r2SCAN+D4 run on Sr2SiF8 [C2/m] finished: theoretical Eg (direct) = 7.628 eV
HISS run on Y2In2AlN5 [R-3m] finished: atomic volume = 12.2 Å^3/atom
hybrid DFT (HSE06) run on Ag4Al [Cmmm] finished: atomic volume = 18.8 Å^3/atom
DD-RSH-CAM+SOC run on RbLiH2Cl4 [I422] finished: theoretical band gap Eg = 8.11 eV
rSCAN run on LaIrNi [P-6m2] (remark: doubtful: the average over energy may be far from the value at the Fermi level itself, and can even change the other way) finished: DOS near EF (about ±0.2 eV) = 0.592 states/eV per atom
rev-vdW-DF2 run on Sc2GeSe [R-3m] finished: DOS near EF (about ±0.2 eV) = 0.236 states/eV per atom, mean carrier speed at the Fermi energy = 5.086 10⁵ m/s
DFT (PBEsol) run on ZrGa2 [Cmcm] finished: DOS near EF (about ±0.2 eV) = 0.605 states/eV per atom
HISS+SOC run on ZrCu2Ga [Fm-3m], -1.5% uniaxial strain along [111] finished: theoretical band gap Eg = 0.00 eV
DFT (r2SCAN) run on HfTa2W3C6 [P4/mmm] finished: ΔEf = -0.32 eV/atom
hybrid DFT (HSE06) run on HfV3P2 [I4mm], +0.75% biaxial strain in the (110) plane finished: atomic volume = 14.0 Å^3/atom
HSEsol run on Rh2In2Sn [P-3m1], -3% biaxial strain in the (0001) plane finished: lowest Γ-point phonon frequency excluding acoustic modes (imaginary reported as negative) = 132.9 1/cm
DFT (r2SCAN) run on Mg2Y3Zn [P-3m1] finished: ρ(300 K) = 52.4 uOhm cm
optB86b-vdW run on Sc4TiVPd6 [C2/m] finished: magnetic moment per atom = 0.26 μB/atom
DFT (r2SCAN) run on BiFeO3 [Pm] (remark: not the ground state) finished: a = 3.829 Å, b lattice parameter = 3.689 Å, cell length c = 4.858 Å, theoretical density = 7.587 g/cm³, average nearest-neighbor distance = 1.961 Å, lattice parameter β (conventional cell) = 93.79 °; vs experimental value: BiFeO3 (R3c): density = 8.37 g/cm³
BEEF-vdW run on AgHg2GaTe4 [I-42m], -1.2% biaxial strain in the (001) plane (remark: without LO-TO splitting) finished: highest optical phonon frequency at Γ = 171 1/cm
PET-OMAD-S+D3(BJ) (machine-learned potential) run on AgCOBr [Pmn2_1] finished: atomic volume = 20.6 Å^3/atom